DFT results

Formula; Symmetry; Case; Theory; Remark; E_vac − EF [eV]
Ca5Pd4Ag; P4/mmm; (101) surface, 10.3 Å film; PBEsol; -; 3.33
(001) NiCo5Mn6 surface; Immm; 18.0 Å thick; r2SCAN+rVV10; -; 4.47
(110) ZnCa4Ba surface; P4/mmm; 10.8 Å thick; HSE06; -; 2.66
(100) GaCuPt2Sr surface; I-4m2; 4.2 Å thick; HSE06; -; 3.86
(11-20) Cu2AgRu surface; P3m1; 6.6 Å thick; BEEF-vdW; -; 4.60
(10-10) NiIr surface; R-3m; 5.3 Å thick; PBEsol+SOC; -; 5.13
TaNb4CN4; I4mm; (110) surface, 6.6 Å film; HSE06; doubtful: the k-mesh, or the interpolation on it, may be too coarse; 2.77
Y3Ag2Al; P4/mmm; (110) surface, 7.5 Å film; PBEsol; -; 3.47
V3Ru3Ga2; R3m; (11-20) surface, 6.3 Å film; HSE06; -; 4.56
(110) Rh5HfY4 surface; P4/mmm; 7.0 Å thick; HSE06; -; 3.66
(110) PbCa surface; P4/mmm; 20.1 Å thick; r2SCAN+SOC; -; 2.92
(001) MoW5V6 surface; Immm; 19.3 Å thick; PBEsol; -; 4.86
Al2GaNiPd2Hf3; -; (010)-oriented film, film thickness ca. 12 Å, Miller–Bravais indices {10-10} in the underlying hexagonal lattice; HSE12; -; 4.16
InTi4; -; (010)-oriented film, ~8 Å slab cut parallel to {001} of the tetragonal parent structure, with Tl occupying the outermost In sites; r2SCAN; doubtful; 3.98
RuCo2Ni; R3m; (11-20) surface, 3.8 Å film; PBEsol; -; 4.55
Ta4Au; Fmmm; (001) surface, 11.3 Å film; BEEF-vdW; -; 4.96
Ru3Ir3Co; R3m; (11-20) surface, 6.7 Å film; PBEsol; -; 4.60
(101) Ga3Zr5 surface; I4/mcm; 9.5 Å thick; r2SCAN; -; 3.66
Rh; -; (0001) film, about 13 Å thick; HSE06; -; 4.88
TiSiGe; P2/c; (001) surface, 8.4 Å film; r2SCAN+rVV10; -; 4.43
(10-10) Co3Ti2Si surface; P6_3/mmc; 8.3 Å thick; r2SCAN+rVV10; -; 4.27
SrYGa4; I-4m2; (100) surface, 8.4 Å film; r2SCAN+SOC; -; 3.68
CaLaZnIn; F-43m; (110) surface, 5.3 Å film; r2SCAN+SOC; -; 3.02
(10-10) Sn2CuAu surface; P-3m1; 11.0 Å thick; LDA; -; 4.43